Mg3RhCd2 [P4/mmm] by PBEsol+DMFT -> largest lasting magnetic moment of any d shell in the paramagnetic regime 0.042 μB, largest unscreened (instantaneous) d-shell local moment 0.928 μB, quasiparticle mass enhancement factor m*/m$_{b}$ 1.034